Computed values

tetragonal Ba2FO3Sc (P4/nmm) by DSH → calculated energy band gap 6.5 eV